First-principles data

HSE06 hybrid DFT run on YbAu2Si2 (ytterbium gold silicide) in No. 139, (100) facet, film 8.5 angstroms in thickness finished: computed E_g = 0.0 eV
r2SCAN meta-GGA run on SrAuAl4Ge2 in R-3m finished: a = 4.211 angstrom, length of lattice vector c = 33.08 angstrom
BEEF-vdW run on RbVBr3 (rubidium vanadium bromide), (10-10)-cut slab, thickness ≈ 13 Å, Cs substituted for the outermost Rb finished: largest single-site spin moment (m_max) = 2.642 Bohr magnetons
r2SCAN meta-GGA run on BiLaO2Te in No. 107, Ge incorporated on the Bi sublattice, 1 out of 5 finished: a = 4.090 angstrom, length of lattice vector c = 13.06 angstrom, average distance from the impurity site to the 4 nearest atoms = 2.466 angstrom, ΔV_atom/V_atom = 2.463 %
GGA-PBEsol run on HfNiP (hafnium nickel phosphide) in No. 62, (010) facet, film 7.3 angstroms in thickness finished: electronic DOS in a window of about ±0.2 eV centered on the Fermi energy = 0.826 states/eV per atom
rev-vdW-DF2 run on IrLi2Br2Cl4 in No. 2 finished: electronic DOS in a window of about ±0.4 eV centered on the Fermi energy = 0.652 states/eV per atom, energy relative to the composition-weighted average of Li2IrCl6 and Li2IrBr6 in their R-3 forms = -0.806 meV/atom
r2SCAN meta-GGA run on AlIn3P2As2 in No. 35, Sn incorporated on the As sublattice, 1 out of 8 finished: a = 8.329 angstrom, b = 8.393 angstrom, length of lattice vector c = 5.943 angstrom, average distance from the impurity site to the 4 nearest atoms = 2.704 angstrom, ΔV_atom/V_atom = 1.586 %
r2SCAN meta-GGA run on ScIrNiIn in F-43m finished: a = 6.362 angstrom